DFT results

crystal; space group; case; functional; remark; result
NbRuO4; P-42_1m, no. 113; substitutional fluorine impurity at the oxygen site (FO) (next to 1 Nb and 2 Ru), 1 out of 16; MS1; doubtful: it includes the strain energy of another functional's geometry; substitution energy E_sub -0.07 eV
MoCs2F6; P-3m1, no. 164; substitutional rubidium impurity at the cesium site (RbCs), 1 out of 6; r2SCAN; -; "unit cell dimension a 6.261 Å; c 4.947 Å; average distance from the dopant site to its 12 nearest neighbors 3.120 Å; change in average atomic volume -1.756 %"
GaZrSe (1 0 0) surface; P4/nmm, no. 129; 3.7 Å thin film; HSE06; -; electron work function 4.55 eV
Cs3CoCl5; I4/mcm; Br substituting for Cl (next to 1 Co), 1 in 20; WC; -; "total spin moment per cell 12 μB; largest local spin magnetic moment μ_spin 2.453 μB"
Ni3PtRu2Co; Imm2, no. 44; -; PBEsol; -; "DOS within ~0.4 eV of EF 1.401 states/eV per atom; spin polarization near EF -3.87 %; largest local spin magnetic moment μ_spin 1.087 μB; CoPt3Ni3–CoRu3Ni3 mixing energy (Imm2 endmembers as reference) 17.13 meV atom⁻¹"
CdAs2; Pna21; (010) surface, 8.5 Å film; PBEsol; -; surface formation energy 0.68 J m⁻²
orthorhombic PtSi; -; -; r2SCAN+rVV10; -; DOS within ~0.4 eV of EF 0.233 states/eV per atom
AuAsS4; P-1, no. 2; neutral gold on the sulfur site (AuS) (site 3 of 4), 36 atoms per supercell; HSE06+D3(BJ); -; "calculated ε(lowest unoccupied) − ε(highest occupied) 0.843 eV; total spin moment per cell 1 μB; largest local spin magnetic moment μ_spin 0.224 μB"
Sn4Au5 (1 0 1) surface; I4/m, no. 87; 11.3 Å thin film; HSE12; doubtful: it includes the strain energy of another functional's geometry; surface formation energy 0.46 J m⁻²
H2MnOCl2; Pnma; N substituting for O, 1 in 8; LDA; -; "total spin moment per cell 39 μB; largest local spin magnetic moment μ_spin 4.796 μB"
Cs2SnCl2At2; I4/mmm; (100) surface, 13.9 Å film; r2SCAN; -; electron affinity (EA) 2.79 eV
Ca3TaN3; Cmcm; neutral Ar interstitial, 28-atom cell; HSE06; -; "calculated widest DOS gap near the Fermi level EF 1.216 eV; calculated ε(lowest unoccupied) − ε(highest occupied) 1.216 eV"